ZnEt2 adsorbed on β-Si3N4(10-10) with 4.5 NH2 and 4.5 NH per nm², coverage 0.76 per nm², intact / rev-vdW-DF2//r2SCAN+rVV10 (remark: not checked against measurements) / ΔE_ads (negative means binding): -0.83 eV
CHOH on C6H6-precovered Mo(110) (1.7 C6H6/nm²), 1.75 nm² cell / RPBE//rev-vdW-DF2 (remark: the same calculation in rev-vdW-DF2 missed its lab check on clean surfaces) / formation energy referenced to gas-phase CH4, H2O and H2: 1.92 eV
Co(CO)2* → Co(CO)* + CO* on the Al/Co-terminated CoAl(110) surface with 13.2 preadsorbed Al atoms/nm², 0.91 nm² cell / rev-vdW-DF2 (remark: this method puts whole depositions too far uphill) / reaction energy at infinite separation of the adsorbed species: -0.44 eV
hydroxylated α-Al2O3(1-102), with 4.1 terminal OH and 4.1 bridging OH per nm², ordered monolayer of the aminosilane C12H29NSi (O-H* + R-SiMe2(NMe2) → O-SiMe2R* + HNMe2, R = octyl), 2.74 molecules per nm², 2 per cell / BEEF-vdW on rev-vdW-DF2 geometries (remark: this kind of calculation missed its lab check; such changes were mostly too negative) / change in work function after coating, taken as the vacuum-level step with band bending neglected: 0.19 eV